Simulation summary

Compound; Case; Method; Remark; Mg 2p3/2 core ionization energy (relative to the vacuum level of the surface with no adsorbate, calibrated using one experimental peak) [eV]
bare MgO (100) substrate; "surface Mg atom (bonded to 5 O, and to N of the adsorbate; 0.1 Å above the adsorbate-free surface's top heavy atom; one of 3 alike) beside intact adsorbed Hf(NEtMe)4, at a coverage of 0.71/nm²"; r²SCAN ΔSCF on r²SCAN+rVV10 geometries; "its lab check passed, but had no case like this; its calibration, in a metal, may not carry over"; 53.60